indium gallium aluminum antimonide (In2GaAlSb4) (P3m1), point defect Sb_Ga^{0}, 32-atom supercell, elemental reference states by GGA-PBE -> formation energy 1.28 eV
Cu2SiO4 (I41/amd) by GGA-PBEsol -> ρ 4.930 g cm⁻³, average distance from each atom to its closest neighbor 1.738 Å, mean Si–neighbor distance (4 nearest neighbors) 1.658 Å
gallium selenide (GaSe), freestanding sheet by HSE06@PBE -> calculated largest energy gap near the Fermi level 2.573 eV, calculated energy gap between occupied and unoccupied states 2.573 eV
gallium aluminum phosphide (Ga4AlP5) (R3m), (11-20) facet, thickness t = 7.6 Å by GGA-PBEsol -> calculated E_g^dir 1.545 eV